Calculations on rock-salt PbTe (Fm-3m) (-1% biaxial strain in the (110) plane) with MACE-MPA-0 (machine-learned potential) yield an elastic strain energy of 1.566 meV per atom and an average of the two in-plane principal stresses (tension taken as positive) of -0.718 GPa.
Calculations on Sr2HgB2O6 (R-3m) (on the lattice of Ba2HgB2O6) with GGA-PBEsol yield a directional harmonic mean hole mass ⟨1/m$_{h}$*⟩⁻¹ of 1.427 mₑ.
With DFT-LDA, we obtain for tetragonal KMnP (P4/nmm) (remark: not the ground state) a net magnetic moment μ of 0.53 μB/atom.
Calculations on NbWSe4 (P-6m2) with r2SCAN+rVV10 yield a volume per atom of 21.4 Å³/atom.
Calculations on monoclinic Mn$_{3}$NiSb$_{3}$As$_{5}$ (Pm) with PET-OMat-S (machine-learned potential) (remark: not the ground state) yield a wavenumber of the lowest-lying optical phonon at the Brillouin zone centre (negative if imaginary) of 54.88 cm^-1.
With GGA-PBEsol, we obtain for BePr3PSe4 (P-43m) (at 3 GPa) a volume per atom of 25.2 Å³/atom.
Calculations on monoclinic ordered Al$_{0.625}$In$_{0.125}$Ga$_{0.25}$Sb$_{0.25}$As$_{0.75}$ (Pm) (uniaxially strained by +2% along [010]) with r2SCAN+rVV10 (remark: doubtful) yield a conduction-band effective mass of 0.12 mₑ.
With PET-MAD-S 1.6 (machine-learned potential), we obtain for rhombohedral Sc$_{4}$IrCuZn$_{2}$ (R-3m) (remark: without LO-TO splitting) a highest Γ-point phonon frequency of 243 cm^-1.
Calculations on fcc Mg with GGA-PBE yield a near-Fermi-level density of states (DOS, window half-width ≈ 0.2 eV) of 0.478 states/eV per atom, an arithmetic mean of the Voigt and Reuss shear moduli of 15.01 GPa, a VRH-averaged elastic modulus E of 39.51 GPa, an elastic constant C$_{11}$ of 45.82 GPa, an elastic constant C$_{12}$ of 30.82 GPa and an elastic constant C$_{44}$ of 23.81 GPa. In experiments on Mg (P63/mmc), the shear modulus is 17 GPa (298 K, annealed). In experiments on Mg (hcp, P63/mmc), the Young's modulus is 45 GPa (298 K).
With RPBE, we obtain for NbAl (R-3m) a near-Fermi-level density of states (DOS, window half-width ≈ 0.2 eV) of 0.734 states/eV per atom and an average Fermi velocity of 4.718 10⁵ m/s.
Calculations on GeS (P63/mmc) with MACE-MPA-0 (machine-learned potential) (remark: doubtful: it includes the strain energy of another functional's geometry) yield a ΔH$_{f}$ of -0.15 eV atom⁻¹. When GeS (orthorhombic, Pnma) is measured, the formation enthalpy is -0.358 eV/atom.
With GGA-PBE, we obtain for rhombohedral GdInN$_{2}$ (R-3m) (ε$_{biax}$ = +2% in the (0001) plane) a unit-cell parameter a of 3.553 Å, a length of lattice vector c of 16.06 Å, a theoretical density of 8.517 g cm⁻³, a mean NN distance of 2.446 Å, a shortest center-to-vertex distance in the N coordination polyhedron of 2.443 Å and a longest N–neighbour distance in the first coordination sphere of 2.455 Å.
With GGA-PBEsol, we obtain for Rb2ThF6 (P-62m) a K$_{0}$ of 45 GPa.
With GGA-PBE, we obtain for orthorhombic Cr$_{3}$Fe$_{3}$Ge$_{2}$ (Amm2) (remark: doubtful: it includes the strain energy of another functional's geometry) a ΔH$_{f}$ of 0.03 eV atom⁻¹.
Calculations on HgZnSiSe4 (I-4) with PW91 yield a volume per atom of 26.9 Å³/atom.
Calculations on monoclinic ordered Ge$_{0.75}$Si$_{0.25}$O$_{2}$ (P2/m) with rigid-ion Morse (force field) yield a volume per atom of 9.1 Å³/atom.
Calculations on a 2D slab of ordered WSe$_{1.5}$S$_{0.5}$ (in-plane strain: +4.8%, biaxial) with HSE06@PBE yield a calculated E$_{gap}$ of 1.29 eV.
Calculations on cubic diamond (C) with TPSS (remark: without LO-TO splitting) yield a highest Γ-point phonon frequency of 1293 cm^-1. Experimentally, it has a highest zone-centre phonon of 1332 cm⁻¹ (diamond, single crystal, Raman).
With r²SCAN, we obtain for tetragonal BaSnO$_{3}$ (I4/m) (cell parameters taken from BaTiO$_{3}$) a directional harmonic mean hole mass ⟨1/m$_{h}$*⟩⁻¹ of 2.987 mₑ.
Calculations on tetragonal ordered BaHf$_{0.5}$Zr$_{0.5}$O$_{3}$ (P4/mmm) (uniaxially strained by -1.5% along [110]) with GGA-PBEsol yield a static dielectric constant of 52.8.
With MACE-MPA-0 (machine-learned potential), we obtain for a 2D slab of ZrSn$_{3}$S$_{8}$ (uniaxially strained in-plane by -0.75%, normal to a shortest lattice vector) an elastic strain energy of 0.461 meV per atom and a 2D uniaxial stress σ (positive in tension) of -0.496 N/m.
Calculations on monoclinic Ag$_{5}$CuSn$_{2}$ (Pm) with GGA-PBEsol yield a unit-cell parameter a of 5.047 Å, a unit-cell parameter b of 4.705 Å, a length of lattice vector c of 5.894 Å, a theoretical density of 9.971 g cm⁻³, a mean NN distance of 2.850 Å and a β angle of the conventional unit cell of 90.34 deg.
Calculations on a sheet of VZrSe4 (+3.6% biaxial strain in its plane) with MACE-MPA-0 (machine-learned potential) yield an elastic strain energy of 17.54 meV per atom and a mean normal membrane stress (tension positive) of 1.881 N/m.
Calculations on ZnO (F-43m) (+5.4% shear strain between [001] and [110]) with Tersoff (force field) yield an elastic strain energy of 6.038 meV per atom and a shear stress τ of 2.970 GPa.